Computed values

crystal & space group & case & theory & result & measured \\
\hline
Cu$_2$MnAl Heusler alloy & Fm-3m & - & PBEsol & magnetic moment per atom 0.85 μ_B/atom & saturation moment per atom 1.02 μB (0 K) \\
W$_2$Co$_2$SiP & Cmcm & - & r2SCAN & atomic volume 11.8 Å³/atom & - \\
C$_5$H$_2$N$_3$Cl & P1 & - & r2SCAN+D4 & density ρ 1.63 g/cc; energy relative to competing phases 367 meV/atom & - \\
KMn$_2$O(BO$_3$) & C2 & start: HSE06 & spin-polarised G0W0@HSE06 (with PBEsol+U's spin-orbit coupling added) & HSE06+G0W0 band gap with spin-orbit coupling 4.70 eV; CBM spin splitting (G0W0+SOC, HSE06 starting point) 0.00 eV; energy of the lowest unoccupied d state above the CBM (G0W0 on HSE06, with SOC) 3.04 eV & - \\